beta-silicon nitride, O interstitial defect, charge -1, spin 1/2, about Cs symmetry, nucleus: O with 1 Si at 1.76 Å, part of the defect and with the most spin | DD-PBE0 on HSE06 geometries (remark: this charge is never the stable one) | isotropic ¹⁷O hyperfine coupling a -43.3 MHz | axial ¹⁷O hyperfine coupling b (A∥ = a + 2b) -121 MHz | quadrupole coupling eQVzz/h of ¹⁷O -12.2 MHz | net spin on the atom (in its Voronoi cell) 0.763 electrons
amorphous Ta2O5 film surface with an areal OH density of 4.7/nm², reaction O-H* + MoCl5 → O-MoCl4* + HCl at a full inhibitor layer of ethanol (bound by EtOH + OH* → C2H5O* + H2O; 4.7 per nm²), less one molecule per cell,, at a gas pressure of 10 Pa, in a 1.27 nm² simulation cell | transition-state theory on optB88-vdW//r2SCAN+rVV10 (remark: not checked against measurements; a surface atom is drawn up, over an unknown barrier; from a constrained structure, not a true saddle; one patch of a glass that a learned potential made; the slab has a lower form; the top may be a constrained point on the way into the layer; with estimated vibrations) | log10 of the rate constant of the reaction from the adsorbed state in s⁻¹ (400 °C) 6.1